Simulation summary

formula	symmetry	system	method	volume [Å³ per atom]
BaRh2Sn	R-3m	-1.5% uniaxial strain along [0001]	HSE12s	24.1